1. amorphous form of InGaZnO4, Zn atom (bonded to 4 O; to 5 O without the defect; 2.26 Å from the defect) at an O vacancy holding one H (charge +1; as H on metal; the missing O was bonded to 2 In and 1 Zn; nearest metals In at 2.1 Å, In at 2.1 Å, Zn at 2.3 Å, Ga at 2.9 Å and Zn at 3.1 Å): LAK on r2SCAN geometries (remark: such values missed their lab check; a learned potential made the glass; the structure isn't a minimum in HSE06) ⁶⁷Zn quadrupolar coupling constant C_Q -20.8 MHz